Computed values

| Formula | Symmetry | Functional | Result |
|---|---|---|---|
| Ba$_2$BiKO$_5$ | Immm | SG4 | lowest zone-center optical phonon frequency (negative if imaginary) -25.43 cm⁻¹; orientationally averaged electronic relative permittivity ε$_r$,∞ 4.313; long-wavelength refractive index n$_∞$ averaged over polarisation directions 2.077 |
| FeCoPt4 | P21/m | PBEsol+DMFT | largest lasting magnetic moment of any d shell in the paramagnetic regime 2.750 μB; largest instantaneous d-electron local moment 2.925 μB |